Calculations on RbPaTe2 in R-3m with r²SCAN+rVV10 yield a formation energy from the elements of -1.14 eV/atom.

With r²SCAN, we obtain for Ni2RhZn3 in Cmmm a NN Ni–Zn separation of 2.46 Å and a NN Rh–Zn separation of 2.52 Å.

With r²SCAN+rVV10, we obtain for Rb2PbHg2Te4 in C2/m a number of electrons in occupied 4p states per Rb atom of 6.0, an occupied Rb 4p band center relative to the valence band maximum of -11.37 eV, a number of electrons in occupied 6s states per Pb atom of 2.0, an occupied Pb 6s band center relative to the valence band maximum of -7.31 eV, a number of electrons in occupied 6p states per Pb atom of 1.8 and a number of electrons in occupied 5d states per Hg atom of 10.

Calculations on Y2Ni4ZnP3 in P-4m2 with r²SCAN yield a plasma frequency of 4.22 eV, an rms Fermi velocity ⟨v_F²⟩^(1/2) of 4.84 ×10⁵ m/s, an electrical resistivity times electron MFP of 13.7 ×10⁻¹⁶ Ω m², a minimum plasma energy ħω_p of 3.65 eV, a maximum plasma frequency of 4.48 eV and an electrical resistivity times electron mean free path (ρ·λ) for transport along the best axis of 11.9 ×10⁻¹⁶ Ω m².